Calculated properties

Ge (#194), Ga substituting for Ge at the I3-type (T2) stacking fault on the (0001) plane, charge -1, relative to its site in the bulk
functional: PBEsol on rescaled r²SCAN geometries (VASP)
remark: not checked against measurements
E_site at d = 1.2 Å from the fault center (hexagonal layer): -0.009 eV
segregation energy in a cubic-stacked layer 2.1 Å from the fault centre: -0.008 eV
E_site at d = 5.3 Å from the fault center (hexagonal layer): -0.011 eV

Rh self-diffusion along the coincidence interface of Rh(111) with Al-terminated α-Al2O3(0001), matched at 3:1 surface cells, rotated by 30°, Al2O3 strained by -2.2% and -2.2%
functional: DFT (PBEsol)
remark: the same calculation in r2SCAN missed its lab check; an idealized interface; the cell's two interfaces act on each other across the thin layer
rhodium vacancy migration barrier in the [-101] direction: 1.67 eV
rhodium vacancy migration barrier in the [1-21] direction: 1.67 eV
Rh self-interstitial E_m ∥ [-101]: 1.70 eV
Rh self-interstitial E_m ∥ [1-21]: 1.70 eV

zinc-blende SiGe, F_i-O_i, an ordered alloy, charge -1, atom: F with 1 Si at 1.78 Å, part of the defect
functional: PBEsol ΔSCF on r²SCAN geometries
remark: such values missed their lab check, which had only other elements; one k-point can split like atoms by about 0.3 eV
F 1s BE shift referenced to the F_i defect with charge -1: 0.34 eV

organosilicate glass (SiCOH) with two methyl groups to three Si (modelled as Si27C18O45H54), reaction Si-CH3 + HBr → Si-Br + CH4 of one molecule with one Si-CH3 bond, at one 1.85 Å bond picked as typical, with the attacked Si bonded to 3 O and 1 C, and the leaving C to 3 H and 1 Si at angles of 108°, 112° and 113° to the bond
functional: PBE0-D3(BJ) on r²SCAN+rVV10 geometries
remark: barely checked against measurements; the glass is a bond-switching model; probably about 0.2 eV too low, to judge by coupled cluster on molecules; a higher saddle may lie on the way
transition-state energy relative to the gas-phase molecule and pristine glass: 1.45 eV
E_TS − E(lowest state of the molecule beside the bond): 1.80 eV